Computed values

Reacted SiH3(NiPr2) (split into C6H16NSi (on Hf and O) and H (on Hf)) on pristine monoclinic HfO2(001) (adsorption density 0.95 nm⁻²) was studied in r2SCAN on r2SCAN+rVV10 geometries (remark: the surface is metastable, as it has a lower form; other products may be lower), where its ΔE_vac relative to the adsorbate-free surface equals -0.74 eV.
Reacted Ta(NMe2)5 (turned into C10H31N5Ta (with H from the slab, with no bond to the surface)) on β-Si3N4(0001) with 6.0 OH and 6.0 NH per nm² (coverage 0.67 per nm²) was studied in r2SCAN on r2SCAN+rVV10 geometries (remark: the surface is metastable, as it has a lower form; other products may be lower), where its ΔE_vac relative to the adsorbate-free surface equals -1.95 eV.
The adsorbed product of the step S-H* + HfCl4 → S-HfCl3* + HCl on Ge(100)-(2×1):H,SH with one of each on every dimer and all SH along the same edge of the row (adsorption density 0.78 nm⁻²) was studied in r2SCAN on r2SCAN+rVV10 geometries (remark: the product may have lower forms), where its ΔE_vac relative to the adsorbate-free surface equals 0.25 eV.
The adsorbed product of the step O-H* + Sn(NMe2)4 → O-Sn(NMe2)3* + HNMe2 on hydroxylated wurtzite ZnO(10-10) (OH_t 3.0 nm⁻², OH_br 3.0 nm⁻², H2O 3.0 nm⁻²) (adsorption density 0.75 nm⁻²) was studied in r2SCAN on r2SCAN+rVV10 geometries (remark: the product may have lower forms), where its ΔE_vac relative to the adsorbate-free surface equals -0.03 eV.
Within r2SCAN on r2SCAN+rVV10 geometries, the adsorbed product of the step OH* + CF3COOH → O2CCF3* + H2O on hydroxyl-terminated bixbyite Y2O3(111) with 3.1 bridging OH groups per square nanometer (adsorption density 0.52 nm⁻²) (remark: the product may have lower forms) is found to have a ΔE_vac relative to the adsorbate-free surface of 0.32 eV.
Within r2SCAN on r2SCAN+rVV10 geometries, intact adsorbed TiBr4 on TMS-functionalized α-cristobalite SiO2(101) with 2.4 O-TMS and 2.4 OH per nm² (adsorption density 0.61 nm⁻²) (remark: one of several forms of this termination) is found to have a ΔE_vac relative to the adsorbate-free surface of 0.46 eV.
Reacted CO2 (inserted into a surface Si-Si bond) on Si(100)-(2×1):H,NH2 with one of each on every dimer and all NH2 along the same edge of the row (adsorption density 0.85 nm⁻²) was studied in r2SCAN on r2SCAN+rVV10 geometries (remark: other products may be lower), where its ΔE_vac relative to the adsorbate-free surface equals 0.44 eV.
Within r2SCAN on r2SCAN+rVV10 geometries, intact adsorbed RuO4 on bare InP(110) (coverage 0.68 per nm²) (remark: partly dissociated, with a bond stretched by over 18%; at best metastable, as a reacted form is lower) is found to have a ΔE_vac relative to the adsorbate-free surface of 0.41 eV.
Within r2SCAN on r2SCAN+rVV10 geometries, intact adsorbed Hf(OiPr)4 on amorphous Al2O3 surface at a coverage of 7.2 OH per nm² (adsorption density 0.45 nm⁻²) (remark: one small patch, and a learned potential made the glass; the surface is metastable, as it has a lower form) is found to have a ΔE_vac relative to the adsorbate-free surface of -0.22 eV.
Within r2SCAN on r2SCAN+rVV10 geometries, reacted Hf(NMe2)4 (turned into C8H26HfN4 (with H2 from the slab, on O)) on AlN(0001), with OH on three in four of the top Al atoms and H2O on the rest (coverage 1.00 per nm²) (remark: the slab has an unscreened polarization field; the surface is metastable, as it has a lower form; other products may be lower) is found to have a ΔE_vac relative to the adsorbate-free surface of -1.57 eV.